Computed values

ZrO2(001) [P42/nmc] on LuN(100) [Fm-3m] / r2SCAN+rVV10 with HSE06 band edges / ΔEv (film relative to the substrate) -3.58 eV / ΔEc (film relative to the substrate) 1.05 eV
Ag2O(100) [Pn-3m] on La2O3(0001) [P-3m1] / r2SCAN+rVV10 with HSE06 band edges / ΔEv (film relative to the substrate) 0.247 eV / ΔEc (film relative to the substrate) -4.00 eV
Pm-3m FeNi3(111) on Cmc21 Si2N2O(010) / r2SCAN+rVV10 / shortest film–substrate distance 2.03 angstrom / interfacial dipole -0.185 eV
film of Ag(111) [Fm-3m] on MgTe(10-10) [P63mc] / r2SCAN+rVV10 / shortest film–substrate distance 2.68 angstrom / interfacial dipole -0.207 eV
ScAu2In (Fm-3m) / r2SCAN meta-GGA / G 25 GPa / tensile modulus 71 GPa
HfNI/ZrNCl van der Waals heterostructure / r2SCAN+rVV10 with HSE06 band edges (remark: this method failed a lab check: barrier for holes) / ΔEv (bottom layer relative to the top layer) -2.22 eV
film of CaCl2(110) [Pnnm] on BaSnO3(110) [Pm-3m], lattice match 3 / r2SCAN+rVV10 / work of separation 1.01 J m⁻² / shortest film–substrate distance 2.25 angstrom / interfacial dipole 1.26 eV
junction between Al0.8125Ga0.1875Sb and Al0.3125Ga0.6875Sb, strained to GaSb (001) / HSE06 + spin-orbit coupling / ΔEc (second layer relative to the first layer) -0.164 eV / ΔEv (first layer relative to the second layer) -0.223 eV / calculated band gap Eg of the first layer 1.37 eV / calculated band gap Eg of the second layer 0.984 eV